First-principles data

With DFT-r2SCAN, we obtain for a (320) slab of orthorhombic zinc tin nitride (space group Pna21) (remark: may be polar) a surface energy of 1.69 J/m².